Calculated properties

We ran HSE06 ΔSCF on r2SCAN+rVV10 geometries on a C atom (in C2H5; bonded to 2 H and C, and to Si of the surface) of reacted AlEt3 (split into C4H10Al (on O) and C2H5 (on Si)) on amorphous SiO2 after drying, with 1.4 free OH/nm² and exposed, strained Si centers (surface coverage 0.69 nm⁻²) (remark: not checked against measurements; one small patch, and a learned potential made the glass; the surface is metastable, as it has a lower form; other products may be lower) and found that its C 1s binding energy minus that of C with bonds to 2 H, C and Al in triethylaluminium vapour is 0.95 eV.